(112̄0) rhombohedral ordered PbS₀.₅Se₀.₅ surface (R3̄m), slab thickness = 8.5 Å | DFT (PBEsol) | average nearest-neighbor distance: 2.758 angstrom | film thickness t from the outermost nuclear positions: 6.296 angstrom | shortest interatomic distance d_min: 2.723 angstrom
(101̄0) hexagonal HfMnGe surface (P6̄2m), slab thickness = 17.0 Å | DFT (PBEsol) | net magnetization: 0.6 μ_B/atom
triclinic Mg₂H₄MoWO₁₀ (P1) | DFT (PBEsol) | electron effective mass: 4.13 m₀
(010) orthorhombic TiPdSi₂ surface (Pmn2₁), slab thickness = 5.7 Å | PBE+rVV10L | work function: 4.6 eV
rhombohedral ordered In₀.₅Ga₀.₅P (R3̄m), neutral v_P defect, 28-atom supercell, referenced to the pure elements | r2SCAN+D3(BJ) | E_form: -0.3 eV
Ru (ruthenium), (0001) facet, slab thickness = 4.3 Å | DFT (PBE) | work function: 5.0 eV; vs experiment: work function 5.52 eV (single crystal, (0001) face, photoemission)
orthorhombic Ta₂O₅ (tantala) (Cmmm), P_O defect (site 3 of 3), 10% P substitution | DFT (PBE) | calculated largest gap near EF: 0.701 eV | calculated electronic gap between occupied and empty levels: 0.701 eV; vs experiment: undoped Ta2O5 (orthorhombic): band gap 4.1 eV
orthorhombic FeSb₂ (iron diantimonide) (Pnnm) | DFT-LDA | net magnetization: 0.3 μ_B/atom